Calculated properties

TiWNi4 (C2/m) was studied in DFT (PBE), where its volume per atom equals 12 Å³/atom.
Within DFT (PBEsol), Ta2HfO6 (P-3m1) is found to have a volume per atom of 10 Å³/atom.